We ran HSE06 hybrid DFT on the (100) surface of AgSnO(AsO4) (C2/c) (ending in O over O and AgSnOAs, from the bulk band edges) and found that its electron affinity is 4.95 eV.
We ran r2SCAN meta-GGA on the (100) surface of CdSbS2Br (C2/m) (ending in Sb over S, from the bulk band edges) and found that its electron affinity is 3.74 eV.
We ran HSE06 hybrid DFT on the (210) Na₃OCl surface (Pm3̄m, cubic) (top layer NaCl, then Na₂O, from the bulk band edges) and found that its electron affinity is 1.62 eV.
We ran HSE06 hybrid DFT on the (101) monocalcium aluminate surface (P2₁/m, monoclinic) (top layer AlO, then AlO₃, from the bulk band edges) and found that its electron affinity is -0.20 eV.
When the (010) CaB₃O₃(OH)₅·H₂O surface (P1̄, triclinic) (top layer H, then O₂H, from the bulk band edges) is calculated with r²SCAN+rVV10, the electron affinity is 1.11 eV.
We ran r2SCAN meta-GGA on a (110)-oriented surface of strontium copper oxide (SrCu₂O₃) (Cmmm, orthorhombic) (top layer a half-occupied layer of O, then Cu, O and Sr, from the bulk band edges) and found that its electron affinity is 4.52 eV.
We ran r2SCAN meta-GGA on a (112̄0)-oriented surface of calcium iridium oxide (Ca₃IrO₆) (R3̄, rhombohedral) (top layer a half-occupied layer of O, then Ca, 2 O, Ca, 2 O, 2 Ir, 2 O, Ca, 2 O, Ca, 2 O and 2 Ca, from the bulk band edges) and found that its electron affinity is 4.03 eV.
When a (0001)-oriented surface of barium indium aluminum oxide (Ba₂InAlO₅) (P6₃/mmc, hexagonal) (top layer a half-occupied layer of BaO, then Al, from the bulk band edges) is calculated with HSE06 hybrid DFT, the electron affinity is 1.60 eV.
We ran HSE06 hybrid DFT on a (010)-oriented surface of magnesium manganese telluride (Mg₂MnTe₃) (Cc, monoclinic) (top layer Mg₂Te₂, then MgMnTe₂, from the bulk band edges) and found that its electron affinity is 3.02 eV.
We ran r2SCAN meta-GGA on a (101)-oriented surface of Nb-Ru-Pt-Sn compound Nb₂RuPtSn₂ (I4̄2d, tetragonal) (top layer NbSn, then Pt, NbSn and Ru, from the bulk band edges) and found that its electron affinity is 3.94 eV.
We ran r2SCAN meta-GGA on a (213̄4)-oriented surface of hafnium niobium oxide (HfNb₃O₆) (R3̄, rhombohedral) (top layer Hf₀.₅Nb₀.₅O₂ (out of HfNb₃O₆), then Hf₀.₅Nb₂.₅O₄ (out of HfNb₃O₆) and HfNb₃O₆, from the bulk band edges) and found that its electron affinity is 2.34 eV.
We ran HSE06 hybrid DFT on the (100) Zn₂SeS surface (P4̄m2, tetragonal) (top layer ZnSe, then ZnS, from the bulk band edges) and found that its electron affinity is 3.75 eV.
We ran HSE06 hybrid DFT on a (101̄2)-oriented surface of pyromorphite (lead chlorophosphate) (top layer O (out of Pb₂O), then O (out of Pb₂O₂), O, a half-occupied layer of Pb₂P₂O₂, Pb₂O (out of Pb₂O₂), 2 Pb (out of Pb₂O) and O, from the bulk band edges) and found that its electron affinity is 2.49 eV.
When a (112̄0)-oriented surface of rubidium platinum carbide (Rb₂PtC₂) (P3̄m1, trigonal) (top layer Rb₂PtC₂, then Rb₂PtC₂, from the bulk band edges) is calculated with HSE06 hybrid DFT, the electron affinity is 1.17 eV.
We ran r2SCAN meta-GGA on the (011̄1) Ba₁₀P₆O₂₄S surface (P3̄, trigonal) (top layer O, then Ba, O, O, PO, Ba, O, Ba, O, P and BaO₃, from the bulk band edges) and found that its electron affinity is 0.69 eV.
We ran HSE06 hybrid DFT on a (101)-oriented surface of hafnon (hafnium orthosilicate) (top layer Hf, then 2 O, from the bulk band edges) and found that its electron affinity is -0.03 eV.
We ran HSE06 hybrid DFT on the (001) Co₂TeO₃F₂ surface (Pnma, orthorhombic) (top layer Te, then 2 O (out of O₂F₂), 2 F (out of O₂F₂), O and 2 Co, from the bulk band edges) and found that its electron affinity is 2.22 eV.
When the (001) BaFe₂P₄O₁₄ surface (P1̄, triclinic) (top layer O, then PO, from the bulk band edges) is calculated with r²SCAN+U, the electron affinity is 6.97 eV.
When the (001) Ge₄SeS₃ surface (Pm, monoclinic) (top layer S, then Ge, Ge, S and Se, from the bulk band edges) is calculated with r²SCAN+rVV10, the electron affinity is 4.16 eV.
When a (001)-oriented surface of magnesium scandium rhodium oxide (MgScRhO₄) (Imma, orthorhombic) (top layer a half-occupied layer of Mg, then Sc₂O₄, from the bulk band edges) is calculated with HSE06 hybrid DFT, the electron affinity is 2.07 eV.
We ran HSE06 hybrid DFT on a (110)-oriented surface of potassium silver selenide (KAgSe) (P4/nmm, tetragonal) (top layer a half-occupied layer of Ag, then KSe, from the bulk band edges) and found that its electron affinity is 2.92 eV.
When a (101̄1)-oriented surface of cesium terbium sulfide (CsTbS₂) (R3̄m, rhombohedral) (top layer a half-occupied layer of Cs, then S, from the bulk band edges) is calculated with HSE06 hybrid DFT (remark: 4f levels left out), the electron affinity is 1.58 eV.
We ran HSE06 hybrid DFT on the (001) TaAg₃Te₂Se₂ surface (Cmm2, orthorhombic) (top layer a half-occupied layer of Ag, then 2 Te, from the bulk band edges) and found that its electron affinity is 2.77 eV.
When the (110) HgAg₂GeSeS₃ surface (Cm, monoclinic) (top layer a half-occupied layer of Hg, then S, from the bulk band edges) is calculated with HSE06 hybrid DFT, the electron affinity is 4.86 eV.
When the (11-20) surface of Bi2NiTiO6 (R3) (ending in O over half a plane of O and O, from the bulk band edges) is calculated with r²SCAN+U, the electron affinity is 3.19 eV.
We ran r2SCAN meta-GGA on the (110) monoclinic barium magnesium disilicate surface (top layer O, then O and Si, from the bulk band edges) and found that its electron affinity is 1.20 eV.
We ran HSE06 hybrid DFT on the (10-11) surface of Mg2SeS (R-3m) (ending in half a plane of S over Mg, from the bulk band edges) and found that its electron affinity is 3.44 eV.
When a (101̄0)-oriented surface of lanthanum manganese aluminum sulfide (La₃MnAlS₇) (P6₃, hexagonal) (top layer S, then S and La, from the bulk band edges) is calculated with HSE06 hybrid DFT, the electron affinity is 3.27 eV.
When the (110) cupric tetrafluoroborate surface (C2/m, monoclinic) (top layer F, then F and B, from the bulk band edges) is calculated with HSE06 hybrid DFT, the electron affinity is 6.15 eV.
When the (112̄0) β-germanium(IV) nitride surface (P6₃/m, hexagonal) (top layer a half-occupied layer of N, then Ge, from the bulk band edges) is calculated with r2SCAN meta-GGA, the electron affinity is 3.72 eV.
When the (101) surface of AsO2 (Pnma) (ending in As over 2 O, from the bulk band edges) is calculated with r²SCAN+rVV10, the electron affinity is 3.40 eV.
We ran r²SCAN+rVV10 on the (10-1) surface of BiSb3S6 (P21/m) (ending in Sb over S and S, from the bulk band edges) and found that its electron affinity is 4.06 eV.